PBEsol+SOC predicts that rhombohedral K3Ag3BiP (potassium silver bismuth phosphide) in #160 (remark: doubtful: it includes the strain energy of another functional's geometry) has an alloy formation enthalpy from the R-3m parent compounds K3Ag3Bi2 and K3Ag3P2 of 18.29 meV/atom.